Relaxed structures from a DFT study of the Al vacancy at the perfect basal screw dislocation in AlN (P63mc)

They can include metastable forms and reference structures, such as a clean host or a free molecule. Learned potentials proposed many of the starting structures, and made any amorphous part.

The defect in the dipole's cell (Al287N288, charge +3), relaxed in r2SCAN:
575
Lattice="16.2484 -14.9327 1.5532 16.1962 14.9327 -1.5536 0 0 12.4276" pbc="T T T"
N 22.734 7.14 -0.718
Al 10.156 7.729 -0.55
Al 20.941 7.769 -0.523
N 20.947 9.658 -0.478
N 20.923 4.698 -0.436
Al 11.95 5.263 -0.378
N 11.949 7.155 -0.413
N 17.339 7.176 -0.388
Al 15.542 7.763 -0.358
Al 11.969 10.213 -0.396
Al 17.344 10.257 -0.353
N 15.539 4.676 -0.297
Al 17.318 5.292 -0.326
N 15.555 9.653 -0.337
N 17.345 12.149 -0.272
N 11.926 2.182 -0.179
N 17.288 2.179 -0.174
Al 15.499 2.783 -0.162
Al 15.557 12.735 -0.222
N 20.971 -0.294 0.036
Al 17.313 0.285 0.028
N 15.549 -0.313 0.078
Al 11.95 0.281 0.137
Al 15.547 -2.213 0.239
N 3.779 2.209 0.196
Al 29.077 2.788 0.208
N 11.956 -2.808 0.338
N 10.196 -0.311 0.336
N 25.409 2.14 0.35
Al 20.998 -2.228 0.367
Al 10.172 -2.194 0.487
Al 7.442 2.792 0.529
N 10.152 -5.285 0.601
N 7.441 4.688 0.599
Al 25.45 5.272 0.58
Al 22.78 -4.681 0.692
N 22.782 -2.77 0.685
Al 23.644 7.766 0.818
Al 6.538 -4.665 0.905
N 6.526 -2.771 0.948
Al 23.675 2.788 0.865
N 23.654 4.666 0.867
N 26.422 -5.312 1.012
Al 9.228 5.257 0.973
N 9.221 7.158 0.979
N 20.028 7.189 1.047
Al 20.004 5.313 1.117
Al 12.853 7.746 1.148
Al 20.035 10.261 1.098
Al 4.739 -2.189 1.171
Al 26.456 -2.24 1.188
N 9.178 2.186 1.23
N 12.851 4.673 1.197
N 18.226 4.689 1.226
Al 14.637 5.272 1.244
N 14.648 7.164 1.195
Al 18.231 7.781 1.157
N 12.864 9.637 1.161
N 18.242 9.667 1.189
Al 14.653 10.242 1.219
N 28.232 -2.828 1.271
Al 6.482 0.334 1.31
N 19.972 2.193 1.266
Al 18.178 2.798 1.344
N 14.656 12.136 1.314
Al 18.239 12.745 1.29
N 26.513 -0.351 1.41
N 4.724 -0.294 1.384
N 14.616 2.18 1.406
Al 12.828 2.78 1.362
N 31.811 -0.3 1.493
Al 1.144 0.306 1.489
Al 19.979 0.31 1.54
Al 28.252 0.274 1.497
N 18.236 -0.308 1.597
Al 14.634 0.281 1.615
N 14.666 -12.737 1.694
Al 18.248 -12.129 1.713
N 12.865 -0.313 1.704
N 28.164 2.181 1.746
N 18.254 -10.228 1.848
N 14.653 -2.8 1.809
Al 18.251 -2.215 1.803
Al 4.684 2.815 1.792
N 12.861 -10.254 1.916
Al 14.659 -9.657 1.857
Al 20.045 -9.635 1.939
N 14.645 -7.762 1.91
Al 18.249 -7.165 1.93
N 18.259 -5.263 1.908
Al 14.645 -4.696 1.9
N 20.059 -2.773 1.917
Al 12.857 -2.208 1.862
Al 9.219 0.272 1.883
Al 26.386 2.771 1.889
N 20.047 -7.735 2.025
Al 12.85 -7.179 1.976
N 12.854 -5.287 1.983
Al 20.053 -4.685 1.992
N 6.439 2.187 1.954
N 9.238 -7.773 2.149
N 9.237 -2.78 2.084
N 23.9 -0.381 2.142
N 26.364 4.661 2.09
Al 6.503 5.27 2.14
Al 9.245 -4.676 2.171
Al 23.679 -7.18 2.27
N 23.696 -5.268 2.26
Al 23.738 -2.228 2.292
N 7.453 -5.273 2.428
Al 22.721 5.291 2.432
N 22.73 7.173 2.397
Al 25.506 -4.722 2.546
Al 7.457 -2.181 2.49
N 22.622 2.245 2.48
Al 10.152 7.733 2.546
N 10.159 4.676 2.568
Al 20.935 7.784 2.585
N 20.945 9.67 2.631
N 3.831 -2.78 2.723
N 25.506 -2.831 2.683
N 7.505 -0.29 2.709
N 20.919 4.725 2.667
Al 11.948 5.265 2.727
N 11.946 7.159 2.693
N 17.337 7.177 2.717
Al 15.54 7.766 2.747
Al 11.958 10.221 2.705
Al 22.535 0.444 2.829
Al 10.149 2.788 2.774
Al 20.847 2.859 2.763
N 15.538 4.677 2.809
Al 17.318 5.29 2.775
N 15.549 9.657 2.77
Al 17.338 10.262 2.753
N 17.333 12.154 2.836
Al 29.118 -2.215 2.854
Al 25.505 0.229 2.939
N 11.925 2.181 2.929
N 17.303 2.186 2.921
Al 15.507 2.783 2.938
Al 15.542 12.738 2.885
N 2.036 -0.29 3.018
N 29.129 -0.316 3.037
Al 3.815 0.32 2.99
Al 17.306 0.289 3.125
Al 30.904 0.292 3.062
N 17.354 -12.728 3.244
N 15.542 -0.31 3.184
N 20.91 -0.29 3.158
Al 11.951 0.281 3.244
Al 15.569 -12.14 3.262
Al 15.545 -2.21 3.344
N 3.779 2.213 3.306
Al 29.083 2.785 3.305
N 15.559 -10.243 3.397
Al 17.351 -9.647 3.408
Al 17.341 -4.691 3.448
N 11.959 -2.804 3.445
N 17.347 -2.791 3.363
N 10.196 -0.308 3.444
N 25.407 2.159 3.429
N 20.955 -10.218 3.492
Al 11.965 -9.66 3.495
N 11.943 -7.767 3.539
N 17.346 -7.749 3.474
Al 15.547 -7.173 3.463
N 15.551 -5.277 3.455
Al 11.953 -4.694 3.543
Al 20.982 -2.223 3.481
Al 20.96 -7.166 3.595
N 20.973 -5.256 3.569
Al 10.173 -2.193 3.593
Al 7.441 2.799 3.638
Al 10.155 -7.163 3.684
N 10.156 -5.273 3.71
N 7.438 4.701 3.71
Al 25.459 5.288 3.676
N 22.752 -7.76 3.791
Al 22.772 -4.679 3.781
N 22.768 -2.764 3.829
Al 23.685 2.817 3.868
Al 23.647 7.786 3.925
Al 6.539 -4.661 4.01
N 23.654 4.682 3.973
N 26.412 -5.306 4.11
N 6.527 -2.768 4.054
Al 9.23 5.258 4.077
N 9.223 7.16 4.082
Al 19.998 5.327 4.218
N 20.025 7.2 4.157
Al 20.033 10.265 4.204
Al 4.739 -2.189 4.276
Al 26.423 -2.234 4.286
N 9.178 2.192 4.339
N 12.851 4.673 4.303
N 18.225 4.696 4.333
Al 14.637 5.273 4.349
N 14.646 7.167 4.301
Al 12.852 7.751 4.252
Al 18.227 7.785 4.262
N 12.857 9.646 4.265
N 18.24 9.671 4.293
Al 14.648 10.247 4.324
N 28.206 -2.816 4.378
Al 6.483 0.336 4.415
N 19.977 2.211 4.367
Al 18.176 2.807 4.444
N 14.634 12.145 4.423
Al 18.238 12.747 4.394
N 4.727 -0.293 4.49
N 26.442 -0.334 4.499
N 14.621 2.182 4.51
Al 12.83 2.78 4.467
N 31.78 -0.297 4.605
Al 1.126 0.304 4.598
Al 19.94 0.324 4.634
Al 28.207 0.272 4.59
N 18.21 -0.305 4.705
Al 14.634 0.283 4.723
N 14.667 -12.74 4.799
Al 18.245 -12.13 4.823
N 12.865 -0.31 4.813
N 28.169 2.177 4.841
N 14.654 -2.798 4.917
Al 18.237 -2.212 4.908
Al 4.686 2.82 4.899
Al 26.414 2.778 4.95
N 12.866 -10.255 5.024
N 18.252 -10.229 4.958
Al 14.662 -9.657 4.965
Al 20.043 -9.638 5.043
N 14.648 -7.762 5.018
Al 18.242 -7.167 5.035
N 18.246 -5.266 5.014
Al 14.648 -4.694 5.007
N 20.04 -2.781 5.028
Al 12.858 -2.206 4.97
Al 9.22 0.274 4.991
N 20.042 -7.74 5.127
Al 12.855 -7.175 5.084
N 12.856 -5.284 5.092
Al 20.034 -4.69 5.089
N 6.439 2.191 5.061
N 9.238 -2.774 5.192
N 26.362 4.665 5.19
N 9.238 -7.76 5.254
Al 9.248 -4.668 5.279
Al 6.506 5.286 5.253
Al 23.683 -7.192 5.36
N 23.694 -5.285 5.351
Al 23.728 -2.248 5.449
N 7.455 -5.259 5.538
Al 22.71 5.319 5.523
N 22.73 7.186 5.504
Al 25.505 -4.733 5.647
Al 7.457 -2.179 5.597
N 23.887 -0.433 5.613
N 22.625 2.251 5.581
Al 10.158 7.725 5.646
N 10.157 4.687 5.678
Al 20.931 7.787 5.696
N 20.943 9.671 5.739
N 3.83 -2.777 5.83
N 25.499 -2.848 5.802
N 7.505 -0.287 5.816
N 20.922 4.739 5.769
Al 11.951 5.264 5.834
N 11.948 7.157 5.798
N 17.338 7.18 5.825
Al 11.962 10.228 5.811
Al 10.149 2.794 5.882
Al 20.846 2.885 5.859
N 15.54 4.68 5.915
Al 17.319 5.295 5.882
Al 15.541 7.767 5.853
N 15.55 9.658 5.871
Al 17.34 10.26 5.859
N 17.337 12.153 5.939
Al 29.09 -2.211 5.963
Al 22.478 0.465 5.979
N 11.925 2.185 6.035
N 17.304 2.188 6.026
Al 15.505 2.786 6.043
Al 15.548 12.737 5.985
N 2.035 -0.289 6.119
Al 25.508 0.233 6.086
Al 3.814 0.322 6.093
N 20.867 -0.293 6.241
N 29.054 -0.309 6.162
Al 17.3 0.291 6.236
Al 30.864 0.288 6.175
N 15.541 -0.309 6.297
N 17.345 -12.73 6.354
Al 15.557 -12.146 6.373
Al 11.951 0.283 6.352
N 3.778 2.216 6.411
Al 29.058 2.769 6.424
N 15.555 -10.248 6.508
Al 17.348 -9.649 6.518
N 17.348 -2.786 6.478
Al 15.543 -2.209 6.455
N 25.487 2.152 6.505
N 20.959 -10.206 6.601
Al 11.971 -9.661 6.601
N 11.944 -7.769 6.647
N 17.344 -7.749 6.584
Al 15.546 -7.173 6.573
N 15.551 -5.276 6.565
Al 17.339 -4.689 6.558
N 11.958 -2.803 6.553
Al 20.954 -2.22 6.578
N 10.197 -0.307 6.553
Al 20.938 -7.18 6.701
N 20.932 -5.274 6.674
Al 11.954 -4.692 6.652
Al 10.173 -2.191 6.702
Al 7.441 2.802 6.742
Al 23.869 2.921 6.705
Al 10.158 -7.158 6.79
N 10.156 -5.271 6.819
Al 22.714 -4.758 6.831
N 7.439 4.706 6.814
Al 25.491 5.303 6.789
N 22.755 -7.722 6.907
N 22.718 -2.845 6.924
Al 23.643 7.776 7.042
Al 6.538 -4.66 7.12
N 23.662 4.682 7.061
N 26.417 -5.313 7.214
N 6.526 -2.767 7.162
Al 9.226 5.271 7.186
N 9.216 7.191 7.191
Al 20.008 5.309 7.336
N 20.03 7.183 7.271
Al 20.034 10.265 7.313
Al 4.738 -2.187 7.383
Al 26.386 -2.227 7.411
N 9.177 2.194 7.444
N 12.854 4.674 7.409
N 18.228 4.696 7.441
N 14.649 7.166 7.407
Al 12.855 7.747 7.356
Al 18.23 7.78 7.371
N 12.863 9.641 7.364
N 18.243 9.666 7.4
Al 14.657 10.242 7.43
N 28.179 -2.799 7.496
Al 6.483 0.337 7.52
N 19.978 2.218 7.46
Al 18.159 2.815 7.548
Al 14.639 5.274 7.457
N 14.656 12.136 7.523
Al 18.239 12.746 7.499
N 4.726 -0.291 7.595
N 14.623 2.183 7.617
Al 12.831 2.782 7.574
N 26.281 -0.324 7.745
N 31.788 -0.299 7.693
Al 1.129 0.304 7.696
Al 19.941 0.354 7.7
N 18.23 -0.299 7.825
Al 14.635 0.284 7.834
Al 28.151 0.263 7.752
N 14.646 -12.745 7.911
Al 18.243 -12.131 7.928
N 12.866 -0.309 7.922
N 14.652 -2.798 8.027
Al 18.236 -2.208 8.024
N 28.133 2.163 7.974
Al 4.686 2.82 8.006
N 12.854 -10.267 8.136
N 18.251 -10.231 8.065
Al 14.654 -9.662 8.074
N 14.644 -7.766 8.126
Al 18.241 -7.164 8.145
N 18.251 -5.259 8.126
Al 14.645 -4.694 8.116
Al 12.857 -2.205 8.079
Al 9.218 0.276 8.098
Al 26.365 2.743 8.123
Al 20.04 -9.64 8.154
N 20.037 -7.743 8.24
Al 12.851 -7.178 8.195
N 12.854 -5.287 8.2
Al 20.037 -4.682 8.214
N 20.052 -2.749 8.153
N 6.44 2.192 8.164
N 9.236 -2.778 8.3
N 26.348 4.632 8.307
N 9.24 -7.761 8.363
Al 9.246 -4.673 8.39
Al 6.506 5.285 8.356
Al 23.681 -7.154 8.48
N 23.692 -5.143 8.482
Al 23.695 -2.881 8.507
N 7.452 -5.268 8.648
N 22.727 7.137 8.611
Al 7.456 -2.178 8.704
Al 22.72 5.253 8.658
Al 25.578 -4.776 8.783
N 10.158 4.687 8.779
Al 10.162 7.721 8.775
Al 20.938 7.779 8.802
N 20.947 9.664 8.844
N 25.497 -2.851 8.926
N 3.831 -2.778 8.937
N 7.504 -0.286 8.922
N 20.933 4.647 8.881
Al 11.953 5.263 8.941
N 11.954 7.157 8.905
N 17.338 7.177 8.932
Al 11.987 10.207 8.931
Al 10.149 2.794 8.986
N 15.54 4.678 9.022
Al 17.318 5.293 8.993
Al 15.542 7.763 8.961
N 15.553 9.654 8.979
Al 17.343 10.257 8.967
N 17.344 12.149 9.046
Al 29.121 -2.217 9.067
N 22.32 1.723 9.081
N 11.925 2.185 9.141
N 17.308 2.193 9.138
Al 20.708 2.802 9.054
Al 15.556 12.735 9.093
N 2.035 -0.29 9.221
N 29.121 -0.318 9.239
Al 3.814 0.321 9.198
N 22.291 0.44 9.165
Al 15.505 2.786 9.153
N 21.038 -0.184 9.311
Al 30.901 0.29 9.265
N 15.55 -0.307 9.404
Al 17.313 0.298 9.352
N 17.343 -12.73 9.458
Al 15.556 -12.144 9.476
Al 25.534 0.234 9.484
Al 11.95 0.284 9.459
N 3.778 2.213 9.515
Al 29.066 2.782 9.528
N 15.554 -10.247 9.612
Al 17.347 -9.648 9.624
N 17.345 -2.788 9.584
Al 15.543 -2.208 9.563
N 20.959 -10.208 9.709
Al 11.959 -9.673 9.713
N 17.344 -7.748 9.691
Al 15.545 -7.175 9.68
N 15.55 -5.278 9.671
Al 17.337 -4.689 9.668
N 11.956 -2.806 9.66
Al 21.019 -2.238 9.688
N 10.195 -0.308 9.658
N 25.358 2.107 9.668
N 11.935 -7.779 9.754
Al 20.941 -7.181 9.811
N 20.949 -5.274 9.787
Al 11.951 -4.696 9.76
Al 10.172 -2.192 9.809
Al 7.44 2.799 9.846
Al 10.151 -7.171 9.91
N 10.153 -5.281 9.929
N 7.438 4.701 9.917
Al 25.43 5.234 9.893
N 22.757 -7.722 10.002
Al 22.726 -4.767 10.091
N 22.748 -2.839 10.059
Al 23.64 7.764 10.144
Al 6.538 -4.659 10.228
N 23.62 4.551 10.157
N 26.436 -5.318 10.344
N 6.526 -2.768 10.269
Al 23.646 2.656 10.255
Al 9.231 5.256 10.297
N 9.23 7.155 10.304
Al 20.01 5.3 10.449
N 20.032 7.173 10.366
Al 20.036 10.261 10.42
Al 26.481 -2.251 10.54
Al 4.738 -2.188 10.49
N 9.177 2.193 10.549
N 12.852 4.674 10.517
N 18.226 4.692 10.549
N 14.652 7.162 10.516
Al 12.858 7.741 10.471
Al 18.233 7.775 10.477
N 12.874 9.63 10.484
N 18.245 9.662 10.508
Al 14.662 10.239 10.542
N 28.245 -2.839 10.595
Al 6.482 0.336 10.628
N 19.923 2.197 10.645
Al 14.639 5.271 10.565
N 14.67 12.132 10.634
Al 18.241 12.744 10.608
N 4.724 -0.293 10.702
N 14.621 2.183 10.724
Al 12.829 2.781 10.681
Al 18.143 2.809 10.69
N 26.597 -0.373 10.812
N 31.801 -0.298 10.799
Al 1.139 0.305 10.803
Al 28.301 0.282 10.843
N 18.255 -0.309 10.915
Al 14.635 0.283 10.939
Al 19.976 0.344 10.924
N 14.653 -12.742 11.015
Al 18.245 -12.13 11.033
N 12.866 -0.312 11.026
N 14.651 -2.8 11.132
Al 18.249 -2.216 11.123
N 28.153 2.182 11.072
Al 4.684 2.814 11.112
N 12.858 -10.261 11.239
N 18.252 -10.23 11.169
Al 14.656 -9.659 11.179
N 14.644 -7.765 11.232
N 18.253 -5.261 11.231
Al 14.645 -4.696 11.222
N 20.061 -2.759 11.229
Al 12.857 -2.208 11.185
Al 9.218 0.274 11.204
Al 26.372 2.762 11.249
Al 20.043 -9.639 11.264
Al 12.85 -7.182 11.299
Al 18.245 -7.165 11.253
N 12.854 -5.29 11.305
Al 20.039 -4.682 11.32
N 6.44 2.188 11.27
N 20.044 -7.741 11.351
N 9.234 -2.78 11.406
N 24.039 -0.4 11.352
N 26.347 4.646 11.409
N 9.222 -7.801 11.469
Al 9.244 -4.674 11.495
Al 6.503 5.268 11.468
Al 23.689 -7.198 11.606
N 23.709 -5.294 11.602
Al 23.782 -2.237 11.593
N 7.451 -5.276 11.749
Al 7.455 -2.179 11.812
Al 22.724 5.247 11.756
Al 25.518 -4.738 11.883
N 22.644 2.191 11.857
N 10.16 4.676 11.89
N 25.529 -2.856 12.012
N 3.833 -2.781 12.044
N 7.503 -0.288 12.03
Al 10.149 2.789 12.095
Al 20.87 2.83 12.12
Al 29.137 -2.218 12.18
Al 22.667 0.365 12.174
N 2.038 -0.291 12.331
Al 25.546 0.205 12.346
Al 3.816 0.319 12.307
N 29.169 -0.319 12.367
Al 30.93 0.294 12.386
N 17.349 -12.729 12.564
Al 15.563 -12.141 12.581
N 15.557 -10.244 12.717
Al 17.35 -9.646 12.73
N 17.352 -2.789 12.685
N 20.955 -10.219 12.815
Al 11.955 -9.667 12.815
N 17.345 -7.748 12.797
Al 15.547 -7.174 12.785
N 15.552 -5.277 12.777
Al 17.342 -4.69 12.775
N 11.936 -7.775 12.858
Al 20.962 -7.165 12.918
N 20.979 -5.251 12.884
Al 11.95 -4.699 12.864
Al 10.147 -7.178 13.005
N 22.753 -7.762 13.119
